The F(C)–Va(Si) pair in 4H-CSi (polytype: 4H, defect charge: 0, total spin: 1/2, C site: hexagonal, Si site: quasi-cubic, approx. defect point group: C1) was studied in r2SCAN on HSE06 geometries, where its spin population summed over all C atoms equals 0.97 electrons, its spin population summed over all F atoms equals 0.00 electrons and its spin population summed over all Si atoms equals 0.03 electrons.

Within PBEsol on HSE06 geometries, a C(O) center in quartz (O2Si) [P3_221, no. 154] (+1 charge state, S = 1/2, symmetry close to C1) (remark: this charge is never the stable one) is found to have a spin population summed over all C atoms of 0.67 electrons, a spin population summed over all O atoms of 0.26 electrons and a spin population summed over all Si atoms of 0.07 electrons.

The C(N)–P(Si) pair in beta-N4Si3 [P6_3/m, no. 176] (charge state -1, total spin 1/2, N site with CN = 3 (avg. N–Si 1.74 Å), point group ≈ Cs) was studied in r2SCAN on HSE06 geometries (remark: this charge is never the stable one), where its spin population summed over all C atoms equals 0.02 electrons, its spin population summed over all N atoms equals 0.42 electrons, its spin population summed over all P atoms equals 0.40 electrons and its spin population summed over all Si atoms equals 0.16 electrons.